the aqueous cleavage of the Si-O bond of Si(CH(CH3)2)(OH)2-OSiH3 (a cluster model of a low-k film or a silane's monolayer) by HF with H3O⁺ (1 M pre-complexed etchant, +3 explicit H2O, associative route) was studied in ωB97M-V/C-PCM//B3LYP-D4 (remark: this method missed its lab check), where its Gibbs energy of the third intermediate relative to the separated reactants (adduct, 25 °C) equals 41.2 kJ/mol and its Gibbs energy of the product complex relative to the separated reactants (25 °C) equals 10.0 kJ/mol. the rupture of the Si–N linkage upon NH$_2$O⁻ attack on Si(OH)$_3$–NH$_2$ (a molecular model of silicon nitride) in aqueous media (associative pathway, 3 additional explicit waters, etchant concentration 1 mol/L) was studied in PBE0-D3(BJ)/SMD//B3LYP-D4 (remark: this method missed its lab check), where its Gibbs energy of the third intermediate relative to the separated reactants (adduct, 25 °C) equals -10.1 kJ/mol, its Gibbs energy of the fourth transition state relative to the separated reactants (Si-N breaks, 25 °C) equals -3.9 kJ/mol and its Gibbs energy of the product complex relative to the separated reactants (25 °C) equals -49.7 kJ/mol. the rupture of the Si–N linkage upon HF$_2$⁻ attack on Si(NH$_2$)$_2$F–NHSiH$_3$ (a molecular model of silicon nitride) in aqueous media (associative pathway, 4 additional explicit waters, etchant concentration 1 mol/L) was studied in ωB97M-V/C-PCM//B3LYP-D4 (remark: this method missed its lab check), where its Gibbs energy of the third intermediate relative to the separated reactants (adduct, 25 °C) equals -5.9 kJ/mol, its Gibbs energy of the fourth transition state relative to the separated reactants (H transfer, 25 °C) equals 8.5 kJ/mol, its Gibbs energy of the fourth intermediate relative to the separated reactants (adduct, 25 °C) equals 6.4 kJ/mol, its Gibbs energy of the fifth transition state relative to the separated reactants (H transfer, 25 °C) equals 25.0 kJ/mol, its Gibbs energy of the fifth intermediate relative to the separated reactants (adduct, 25 °C) equals 16.5 kJ/mol and its Gibbs energy of the sixth transition state relative to the separated reactants (Si-N breaks, 25 °C) equals 17.8 kJ/mol. Within LC-ωPBE-D3(BJ)/SMD//B3LYP-D4, the aqueous cleavage of the Si-N bond of Si(NH2)F2-N(SiH3)2 (a cluster model of silicon nitride) by HF (3 further explicit waters, etchant at 1 mol/L, associative path) (remark: this method missed its lab check) is found to have a Gibbs energy of the third intermediate relative to the separated reactants (adduct, 25 °C) of -60.5 kJ/mol, a Gibbs energy of the fourth transition state relative to the separated reactants (Si-N breaks, 25 °C) of -39.6 kJ/mol and a Gibbs energy of the product complex relative to the separated reactants (25 °C) of -68.4 kJ/mol. Ge–Sn bond cleavage in Ge(OH)$_3$-SnH$_3$ (a cluster model of GeSn) by F⁻ in aqueous solution (associative pathway, 3 additional explicit waters, etchant concentration 1 mol/L) was studied in ωB97M-V/SMD//B3LYP-D4 (remark: this method missed its lab check), where its Gibbs energy of the third intermediate relative to the separated reactants (with the bond broken and a new group on the center, 25 °C) equals 80.8 kJ/mol, its Gibbs energy of the fourth transition state relative to the separated reactants (H transfer, 25 °C) equals 108.1 kJ/mol and its Gibbs energy of the product complex relative to the separated reactants (25 °C) equals 28.6 kJ/mol. the aqueous Zr(OH)$_3$-OZr(OH)$_3$ + H$_3$PO$_4$ reaction (Zr–O cleavage, ZrO$_2$ cluster model) (3 additional explicit waters, etchant concentration 1 mol/L, via initial coordination of the entering group to the metal) was studied in PBE0-D3(BJ)/SMD//B3LYP-D4 (remark: this method missed its lab check; includes the metal's uptake of water; the metal may hold too few waters; forms with a further bridge, which can be much lower, were left out), where its Gibbs energy of the third intermediate relative to the separated reactants (with the bond whole and a new group other than water on the metal, 25 °C) equals -89.4 kJ/mol, its Gibbs energy of the fourth intermediate relative to the separated reactants (with the bond whole and a new group other than water on the metal, 25 °C) equals -98.7 kJ/mol, its Gibbs energy of the fifth transition state relative to the separated reactants (Zr-O breaks, 25 °C) equals -46.7 kJ/mol and its Gibbs energy of the product complex relative to the separated reactants (25 °C) equals -74.7 kJ/mol. the aqueous cleavage of the Si-N bond of Si(NH2)2(OH)-N(SiH3)2 (a cluster model of silicon nitride) by HF (3 further explicit waters, etchant at 1 mol/L, associative path) was studied in r²SCAN-D4/SMD//B3LYP-D4 (remark: this method missed its lab check), where its Gibbs energy of the third intermediate relative to the separated reactants (adduct, 25 °C) equals -67.6 kJ/mol, its Gibbs energy of the fourth intermediate relative to the separated reactants (adduct, 25 °C) equals -4.6 kJ/mol, its Gibbs energy of the fifth transition state relative to the separated reactants (H transfer, 25 °C) equals -3.0 kJ/mol, its Gibbs energy of the fifth intermediate relative to the separated reactants (adduct, 25 °C) equals -5.1 kJ/mol, its Gibbs energy of the sixth transition state relative to the separated reactants (Si-N breaks, 25 °C) equals -1.8 kJ/mol and its Gibbs energy of the product complex relative to the separated reactants (25 °C) equals -73.5 kJ/mol. the aqueous cleavage of the Si-O bond of SiF2-O in the ring SiF2O(SiH2O)4 (a cluster model of SiO2) by acid hydrolysis with H3O⁺ (associative pathway, 3 additional explicit waters, etchant concentration 1 mol/L) was studied in LC-ωPBE-D3(BJ)/SMD//B3LYP-D4 (remark: this method missed its lab check; probably too high, as the hydronium must stay beside the bond), where its Gibbs energy of the third intermediate relative to the separated reactants (adduct, 25 °C) equals 71.0 kJ/mol, its Gibbs energy of the fourth transition state relative to the separated reactants (Si-O breaks, 25 °C) equals 78.8 kJ/mol and its Gibbs energy of the product complex relative to the separated reactants (25 °C) equals 53.3 kJ/mol. H$_3$PO$_4$-induced Si–O scission of Si(NH$_2$)$_2$(OH)-OSiH$_3$ (SiON cluster model) in water (associative pathway, 3 additional explicit waters, etchant concentration 1 mol/L) was studied in ωB97M-V/C-PCM//B3LYP-D4 (remark: this method missed its lab check), where its Gibbs energy of the third intermediate relative to the separated reactants (adduct, 25 °C) equals -40.3 kJ/mol, its Gibbs energy of the fourth intermediate relative to the separated reactants (adduct, 25 °C) equals 5.8 kJ/mol, its Gibbs energy of the fifth transition state relative to the separated reactants (Si-O breaks, 25 °C) equals 20.0 kJ/mol and its Gibbs energy of the product complex relative to the separated reactants (25 °C) equals 7.1 kJ/mol. F⁻-induced Si–N bond scission in Si(NH$_2$)(OH)$_2$-NHSiH$_3$ (a cluster representing silicon nitride) in water (associative pathway, 3 additional explicit waters, etchant concentration 1 mol/L) was studied in r²SCAN-D4/SMD//B3LYP-D4 (remark: this method missed its lab check), where its Gibbs energy of the third intermediate relative to the separated reactants (adduct, 25 °C) equals 37.8 kJ/mol and its Gibbs energy of the product complex relative to the separated reactants (25 °C) equals -6.6 kJ/mol. the aqueous reaction in which the HO$_2$⁻ anion oxidizes the indium–phosphorus bond of the InP model cluster In(OH)$_2$(H$_2$O)-PH$_2$ (stepwise oxidation mechanism, 3 additional explicit waters, etchant concentration 1 mol/L) was studied in LC-ωPBE-D3(BJ)/SMD//B3LYP-D4 (remark: this method missed its lab check; includes the metal's uptake of water; the metal may hold too few waters), where its Gibbs energy of the third intermediate relative to the separated reactants (with the bond whole and a new group other than water on the metal after the oxidant has split, 25 °C) equals -327.7 kJ/mol, its Gibbs energy of the fourth transition state relative to the separated reactants (In-P breaks, 25 °C) equals -320.8 kJ/mol and its Gibbs energy of the product complex relative to the separated reactants (25 °C) equals -344.5 kJ/mol. the aqueous cleavage of the In-O bond of [In(OH)3-OSi(OH)3]⁻ (a cluster model of a silicate of In) by HF2⁻ (3 further explicit waters, etchant at 1 mol/L, a path on which the metal first binds the new group) was studied in r²SCAN-D4/SMD//B3LYP-D4 (remark: this method missed its lab check; continuum solvation is poor at so high a charge; includes the metal's uptake of water; the metal may hold too few waters; forms with a further bridge, which can be much lower, were left out), where its Gibbs energy of the third intermediate relative to the separated reactants (with the bond whole and a new group other than water on the metal, 25 °C) equals -27.6 kJ/mol, its Gibbs energy of the fourth transition state relative to the separated reactants (In-O breaks, 25 °C) equals -18.2 kJ/mol and its Gibbs energy of the product complex relative to the separated reactants (25 °C) equals -34.9 kJ/mol. aqueous Si-N scission with the HF/H$_3$O⁺ pair as the etchant (Si(NH$_2$)$_3$-NHCH$_3$ cluster for SiCN) (1 M pre-complexed etchant, +3 explicit H2O, associative route) was studied in LC-ωPBE-D3(BJ)/SMD//B3LYP-D4 (remark: this method missed its lab check), where its Gibbs energy of the third intermediate relative to the separated reactants (adduct, 25 °C) equals -132.7 kJ/mol, its Gibbs energy of the fourth transition state relative to the separated reactants (Si-F forms, 25 °C) equals -91.5 kJ/mol, its Gibbs energy of the fourth intermediate relative to the separated reactants (adduct, 25 °C) equals -167.3 kJ/mol, its Gibbs energy of the fifth transition state relative to the separated reactants (Si-N breaks, 25 °C) equals -123.2 kJ/mol and its Gibbs energy of the product complex relative to the separated reactants (25 °C) equals -215.7 kJ/mol. Within ωB97M-V/SMD//B3LYP-D4, the aqueous cleavage of the Ge-O bond of Ge(OH)F2-OGe(OH)3 (a cluster model of GeO2) by H2O2 (keeping its O-O bond) (3 further explicit waters, etchant at 1 mol/L, associative path) (remark: this method missed its lab check) is found to have a Gibbs energy of the third intermediate relative to the separated reactants (adduct, 25 °C) of 15.4 kJ/mol, a Gibbs energy of the fourth transition state relative to the separated reactants (H transfer, 25 °C) of 19.2 kJ/mol, a Gibbs energy of the fourth intermediate relative to the separated reactants (adduct, 25 °C) of 15.5 kJ/mol, a Gibbs energy of the fifth transition state relative to the separated reactants (Ge-O breaks, 25 °C) of 27.6 kJ/mol and a Gibbs energy of the product complex relative to the separated reactants (25 °C) of 17.5 kJ/mol. Within ωB97M-V/SMD//B3LYP-D4, the aqueous cleavage of the Si-O bond of SiF3-OSi(OH)3 (a cluster model of SiO2) by water (helped by NH3) (3 further explicit waters, etchant at 1 mol/L, associative path) (remark: this method missed its lab check) is found to have a Gibbs energy of the third intermediate relative to the separated reactants (adduct, 25 °C) of -25.4 kJ/mol, a Gibbs energy of the fourth transition state relative to the separated reactants (3 H transfers, 25 °C) of 14.8 kJ/mol, a Gibbs energy of the fourth intermediate relative to the separated reactants (adduct, 25 °C) of 3.6 kJ/mol, a Gibbs energy of the fifth transition state relative to the separated reactants (Si-O breaks, 25 °C) of 7.1 kJ/mol and a Gibbs energy of the product complex relative to the separated reactants (25 °C) of -42.2 kJ/mol. Within ωB97M-V/C-PCM//B3LYP-D4, the aqueous cleavage of the Sc-O bond of Sc(OH)2(H2O)-OSc(OH)2(H2O) (a cluster model of Sc2O3) by HF2⁻ (3 further explicit waters, etchant at 1 mol/L, a path on which the metal first binds the new group) (remark: this method missed its lab check; includes the metal's uptake of water; the metal may hold too few waters; forms with a further bridge, which can be much lower, were left out) is found to have a Gibbs energy of the third intermediate relative to the separated reactants (with the bond whole and a new group other than water on the metal, 25 °C) of -131.7 kJ/mol, a Gibbs energy of the fourth transition state relative to the separated reactants (Sc-O breaks, 25 °C) of -107.2 kJ/mol and a Gibbs energy of the product complex relative to the separated reactants (25 °C) of -103.6 kJ/mol. Within PBE0-D3(BJ)/SMD//B3LYP-D4, the TaO(OH)$_2$-OTaO(OH)$_2$ + HF$_2$⁻ + NH$_4$⁺ reaction (aqueous, Ta-O cleavage, Ta$_2$O$_5$ cluster model) (1 M pre-complexed etchant, +3 explicit H2O, new metal-ligand bond forms first) (remark: this method missed its lab check; includes the metal's uptake of water; the metal may hold too few waters; forms with a further bridge, which can be much lower, were left out) is found to have a Gibbs energy of the third intermediate relative to the separated reactants (with the bond whole and a new group other than water on the metal, 25 °C) of -99.5 kJ/mol and a Gibbs energy of the product complex relative to the separated reactants (25 °C) of -68.7 kJ/mol. H$_2$O$_2$-induced Hf–N bond breaking without O–O dissociation at an oxidized hafnium nitride surface in water (cluster model: Hf(OH)$_3$-NH$_2$) (3 additional explicit waters, etchant concentration 1 mol/L, via initial coordination of the entering group to the metal) was studied in ωB97M-V/C-PCM//B3LYP-D4 (remark: this method missed its lab check; includes the metal's uptake of water; the metal may hold too few waters), where its Gibbs energy of the third intermediate relative to the separated reactants (with the bond whole and a new group other than water on the metal, 25 °C) equals -171.7 kJ/mol, its Gibbs energy of the fourth transition state relative to the separated reactants (Hf-N breaks, 25 °C) equals -118.7 kJ/mol and its Gibbs energy of the product complex relative to the separated reactants (25 °C) equals -158.2 kJ/mol. the Si-N cleavage reaction in the SiN_x wet etch by aqueous HF (model cluster SiF$_3$-N(SiH$_3$)$_2$) (associative pathway, 3 additional explicit waters, etchant concentration 1 mol/L) was studied in LC-ωPBE-D3(BJ)/SMD//B3LYP-D4 (remark: this method missed its lab check), where its Gibbs energy of the third intermediate relative to the separated reactants (adduct, 25 °C) equals -34.5 kJ/mol, its Gibbs energy of the fourth transition state relative to the separated reactants (Si-N breaks, 25 °C) equals -16.5 kJ/mol and its Gibbs energy of the product complex relative to the separated reactants (25 °C) equals -38.2 kJ/mol. Within PBE0-D3(BJ)/SMD//B3LYP-D4, the aqueous cleavage of the Sn-O bond of Sn(OH)3-OGa(OH)2(H2O) (a cluster model of an oxide of In, Ga, Zn or Sn, such as IGZO or ITO) by H3PO4 (3 further explicit waters, etchant at 1 mol/L, a path on which the metal first binds the new group) (remark: this method missed its lab check; includes the metal's uptake of water; the metal may hold too few waters; forms with a further bridge, which can be much lower, were left out) is found to have a Gibbs energy of the third intermediate relative to the separated reactants (with the bond whole and a new group other than water on the metal, 25 °C) of -85.8 kJ/mol and a Gibbs energy of the product complex relative to the separated reactants (25 °C) of -47.3 kJ/mol. Within LC-ωPBE-D3(BJ)/SMD//B3LYP-D4, the aqueous cleavage of the Mo-O bond of MoO2(OH)-OMoO2OH (a cluster model of MoO3) by two HF (3 further explicit waters, etchant at 1 mol/L, its parts already together, a path on which the metal first binds the new group) (remark: this method missed its lab check; includes the metal's uptake of water; the metal may hold too few waters; forms with a further bridge, which can be much lower, were left out) is found to have a Gibbs energy of the third intermediate relative to the separated reactants (with the bond whole and a new group other than water on the metal, 25 °C) of -19.6 kJ/mol and a Gibbs energy of the product complex relative to the separated reactants (25 °C) of 6.1 kJ/mol. the aqueous cleavage of the B-N bond of B(OH)2-NHBH2 (a cluster model of boron nitride) by H3PO4 (3 further explicit waters, etchant at 1 mol/L, associative path) was studied in ωB97M-V/SMD//B3LYP-D4 (remark: this method missed its lab check), where its Gibbs energy of the third intermediate relative to the separated reactants (adduct, 25 °C) equals 52.5 kJ/mol, its Gibbs energy of the fourth transition state relative to the separated reactants (B-N breaks and H transfer, 25 °C) equals 78.1 kJ/mol and its Gibbs energy of the product complex relative to the separated reactants (25 °C) equals 5.1 kJ/mol. Within r²SCAN-D4/SMD//B3LYP-D4, F⁻-promoted Si–O bond hydrolysis of the SiO$_2$ cluster model Si(OSiH$_3$)(OH)$_2$-OSiH$_3$ in water (associative pathway, 3 additional explicit waters, etchant concentration 1 mol/L) (remark: this method missed its lab check) is found to have a Gibbs energy of the third intermediate relative to the separated reactants (adduct, 25 °C) of 58.7 kJ/mol, a Gibbs energy of the fourth transition state relative to the separated reactants (Si-O breaks, 25 °C) of 63.4 kJ/mol and a Gibbs energy of the product complex relative to the separated reactants (25 °C) of 9.2 kJ/mol.